Simulation summary

Pb2SnO4 (I4/mmm), at 12 GPa; M06-HF; calculated band gap: 9.25 eV
RbKP6 (I422); B3LYP; calculated band gap: 2.34 eV